Computed values

YNiP (I41md) was studied in r2SCAN meta-GGA, where its magnetic moment equals 0.00 μB/atom. Within r2SCAN+U, NaVTeO6 (P-421m) is found to have a density of 4.70 g/cm³ and an energy above competing phases of 73 meV/atom.